Simulation summary

| formula | symmetry | method | theoretical bandgap [eV] |
|---|---|---|---|
| CuZn2P2O8 | P-1 | HSE | 3.8 |